DFT results

1. Sn$_{6}$Ge$_{5}$Si in P3m1, neutral vacant tin site (Va$_{Sn}$) (site 6 of 6), relative to the pure elements, supercell of 36 atoms: LAK (remark: doubtful: it includes the strain energy of another functional's geometry) formation energy 0.24 eV
2. BaPd$_{6}$Si$_{4}$ in P-6m2, neutral silicon on the palladium site (Si$_{Pd}$) (11-fold site), relative to the pure elements, supercell of 33 atoms: MACE-MPA-0 (machine-learned potential) formation energy 2.14 eV
3. ScRuGa in P-62m, neutral scandium on the ruthenium site (Sc$_{Ru}$), relative to the pure elements, supercell of 27 atoms: PBEsol formation energy 0.80 eV
4. ordered Ge$_{0.375}$Si$_{0.625}$ in P-4m2, neutral vacant silicon site (Va$_{Si}$) (next to 2 Ge and 2 Si), supercell size: 32 atoms, chemical potential limit: Ge-rich: PBEsol formation energy 2.91 eV